Cs4RbCuO2Te (space group P4/mmm) was studied in PBEsol, where its E_f equals -1.06 eV/atom. Within LDA, YFCl2 (space group C2/c) (remark: doubtful: it includes the strain energy of another functional's geometry) is found to have an E_f of -3.17 eV/atom.